DFT results

Q: What does SCAN give for CuS (Fm$\bar{3}$m, cubic) (remark: doubtful: it includes the strain energy of another functional's geometry)?
A: The ΔH$_f$ is -0.17 eV atom⁻¹.
Experiment gives CuS (covellite, P63/mmc) a formation enthalpy of -53.1 kJ/mol, or -0.275 eV/atom (298.15 K).

Q: What does GGA-PBEsol give for ordered YTa$_{0.5}$Nb$_{0.5}$O$_4$ (C2, monoclinic)?
A: The ΔH$_f$ is -3.29 eV atom⁻¹.